Sn6SrN8 (No. 44) by DFT-PBEsol -> electron effective mass 0.52 mₑ